Within HSE06, Ca2Sn3O8 (C2/m) is found to have a lattice thermal conductivity along the a axis at 300 K from the Boltzmann transport equation with HSE06 of 7.86 W m⁻¹ K⁻¹, a lattice thermal conductivity along the b axis at 300 K from the Boltzmann transport equation with HSE06 of 11.17 W m⁻¹ K⁻¹, a κ_L along c at 300 K (HSE06, phonon BTE) of 12.58 W m⁻¹ K⁻¹, a mean free path above which phonons carry half of the heat at 300 K (Boltzmann transport, HSE06) of 64.7 nm, an orientation-averaged phonon thermal conductivity at 300 K excluding phonon-isotope scattering (BTE with the HSE06 hybrid functional) of 10.41 W m⁻¹ K⁻¹ and a fraction of the scattering of heat-carrying phonons arising from four-phonon (4ph) processes in an HSE06 Boltzmann transport calculation at 300 K of 3.2 %. perovskite gadolinium orthochromite was studied in r²SCAN, where its shear modulus of elasticity equals 102 GPa and its modulus of elasticity in tension equals 261 GPa. Pb4HfTi3O12 (I4mm) was studied in r²SCAN, where its aa component of the lattice thermal conductivity tensor at 300 K (BTE with r2SCAN force constants) equals 2.30 W m⁻¹ K⁻¹, its κ_lat,b (300 K, BTE, r2SCAN) equals 2.30 W m⁻¹ K⁻¹, its c-axis lattice thermal conductivity at 300 K from the Boltzmann transport equation with r2SCAN equals 1.52 W m⁻¹ K⁻¹, its phonon MFP at 50% of cumulative κ_L at 300 K from the Boltzmann transport equation with r2SCAN equals 7.6 nm, its isotope-pure κ_ph at T = 300 K, averaged over directions (BTE, r2SCAN) equals 2.04 W m⁻¹ K⁻¹ and its four-phonon (4ph) share of scattering among the phonons responsible for heat transport at 300 K from the Peierls–Boltzmann equation in r2SCAN equals 21.0 %. Within AMSET, without screening, in r²SCAN with spin-orbit coupling, Ta2Pd3Se8 (Pbam) (temperature: 300, carriers: holes, doping: 19) is found to have a hole mobility at 300 K (AMSET) of 23 cm²/(V s), an AMSET-predicted Seebeck coefficient α at n_h = 10¹⁹ cm⁻³ and T = 300 K of 396 uV/K and a peak thermoelectric power factor (PF) for holes calculated with AMSET at 300 K of 7.1 μW/(cm K²). SrBi2O6 (P-31m) was studied in r²SCAN, where its lattice contribution to the thermal conductivity at 300 K, maximized over direction (Boltzmann equation, r2SCAN functional) equals 6.83 W m⁻¹ K⁻¹. CdZnSi2P4 (I-42m) was studied in r²SCAN, where its V/N equals 20.0 Å³ per atom. Within r²SCAN, TaWMo (010) (Fmm2) is found to have a surface formation energy of 3.03 J m-2. Within HSE06, cadmium metagermanate ilmenite is found to have a calculated E_gap of 3.36 eV.